Computed values

crystal; space group; case; functional; remark; result
CoTa; No. 194; -; r²SCAN+rVV10; -; density of states within about 0.4 eV of the Fermi energy 1.094 states/eV per atom
Pd3Se8; No. 148; neutral O at an interstitial site, 44-atom cell; r2SCAN; -; density of states within about 0.4 eV of the Fermi energy 0.515 states/eV per atom
GeS3Sr; No. 221; -; r2SCAN; -; "density of states within about 0.4 eV of the Fermi energy 0.462 states/eV per atom; Voigt–Reuss–Hill shear modulus 34.81 GPa; Young's modulus (Voigt–Reuss–Hill average) 89.11 GPa; second-order elastic constant C11 124.8 GPa; second-order elastic constant C12 38.91 GPa; second-order elastic constant C44 30.24 GPa"
Co3FeNi12; No. 123; -; optPBE-vdW; -; "density of states within about 0.4 eV of the Fermi energy 1.305 states/eV per atom; spin polarisation near the Fermi level -70.80 %; largest local spin magnetic moment μ_spin 2.787 μB"
Mo2Se8TaW; No. 187; Cr substituting for Mo, 1 in 6; r²SCAN+rVV10; -; density of states within about 0.4 eV of the Fermi energy 0.208 states/eV per atom
Ba2CuPtSb2; No. 187; -; HISS; doubtful; density of states within about 0.4 eV of the Fermi energy 0.250 states/eV per atom
AlFeMnRu; No. 160; -; HSE06; -; "density of states within about 0.4 eV of the Fermi energy 0.412 states/eV per atom; spin polarisation near the Fermi level -19.72 %; largest local spin magnetic moment μ_spin 3.881 μB"
Pt5Zn6; No. 71; neutral missing Zn atom (13-fold site), 33-atom cell; PBEsol; -; density of states within about 0.4 eV of the Fermi energy 0.259 states/eV per atom
Ba2NaO9Ta3; No. 164; -; LDA; -; density of states within about 0.4 eV of the Fermi energy 0.192 states/eV per atom
B2Hf3Ir5; No. 127; Co substituting for Ir (4-fold site), 1 in 20; HSE06; -; density of states within about 0.4 eV of the Fermi energy 0.198 states/eV per atom
Ba2InOSr; No. 123; Zr substituting for Ba, 1 in 12; PBEsol; -; density of states within about 0.4 eV of the Fermi energy 0.596 states/eV per atom
ordered In0.75Ga0.25Te0.75Se0.125S0.125; No. 1; -; LDA; -; density of states within about 0.4 eV of the Fermi energy 0.403 states/eV per atom